1. amorphous InGaZnO<sub>4</sub> with a low mass density of 4.75 g cm⁻³, O atom (bonded to 2 Ga and 1 Zn at 1.86 to 2.03 Å), sample 3, generated by quenching, no defect introduced: LAK on r2SCAN geometries (remark: such values missed their lab check; a learned potential made the glass) nuclear quadrupole coupling constant C_Q of ¹⁷O 5.38 MHz